Q: What does CHGNet 0.3.0 (machine-learned potential) give for TiSO5 in Pnma, orthorhombic (+2% uniaxial strain along [010], other dimensions held)?
A: The E_strained − E_unstrained is 2.399 meV atom⁻¹ and the σ_uniaxial (tensile > 0) is 2.898 GPa.

Q: What does GFN1-xTB (tight binding) give for cubic GaAs (+1.6% uniaxial strain along [110])?
A: The E_strained − E_unstrained is 1.379 meV atom⁻¹ and the σ_uniaxial (tensile > 0) is 1.158 GPa.

Task: estimate the PBEsol result for Sr2AlTaO6 in P4/mmm (+0.75% biaxial strain in the (110) plane).
Answer: E_strained − E_unstrained 1.310 meV atom⁻¹ and mean in-plane normal stress in the tension-positive convention 2.580 GPa

Task: estimate the PET-OMat-S (machine-learned potential) result for BaCoSO in Cmcm, orthorhombic (-2% biaxial strain in the (100) plane).
Answer: E_strained − E_unstrained 5.970 meV atom⁻¹ and mean in-plane normal stress in the tension-positive convention -2.394 GPa

Task: estimate the r2SCAN result for Hf2ZrTiO8 in C222 (+1.5% biaxial strain in the (001) plane).
Answer: E_strained − E_unstrained 3.648 meV atom⁻¹ and mean in-plane normal stress in the tension-positive convention 2.892 GPa

Task: estimate the PBE result for Pb2SnS2Te in Immm, orthorhombic (-4.5% biaxial strain in the (001) plane).
Answer: E_strained − E_unstrained 36.02 meV atom⁻¹ and mean in-plane normal stress in the tension-positive convention -4.535 GPa

Task: estimate the MACE-MPA-0+D3(BJ) (machine-learned potential) result for InCuGa2O4 in P-6m2, hexagonal (+1.6% biaxial strain in the (10-10) plane, other dimensions held).
Answer: E_strained − E_unstrained 6.487 meV atom⁻¹ and mean in-plane normal stress in the tension-positive convention 5.050 GPa

Task: estimate the PBEsol result for ordered Sc0.8In0.2N in R-3m, rhombohedral (+3% biaxial strain in the (0001) plane, other dimensions held) (remark: doubtful).
Answer: E_strained − E_unstrained 30.74 meV atom⁻¹

Q: What does LDA give for ordered In0.5Ga0.5N in P-4m2, tetragonal (-0.5% biaxial strain in the (001) plane)?
A: The E_strained − E_unstrained is 0.408 meV atom⁻¹ and the mean in-plane normal stress in the tension-positive convention is -1.003 GPa.

Task: estimate the GFN1-xTB (tight binding) result for WSSe in P-3m1, trigonal (-2.4% biaxial strain in the (0001) plane).
Answer: E_strained − E_unstrained 14.92 meV atom⁻¹ and mean in-plane normal stress in the tension-positive convention -5.780 GPa

Task: estimate the PET-OMAD-S+D3(BJ) (machine-learned potential) result for wurtzite MgTe in P63mc (+4.5% biaxial strain in the (10-10) plane).
Answer: E_strained − E_unstrained 20.32 meV atom⁻¹ and mean in-plane normal stress in the tension-positive convention 2.264 GPa

Q: What does PBE give for 10H-ZnS in P63mc (+3% biaxial strain in the (10-10) plane, other dimensions held)?
A: The E_strained − E_unstrained is 17.27 meV atom⁻¹ and the mean in-plane normal stress in the tension-positive convention is 4.287 GPa.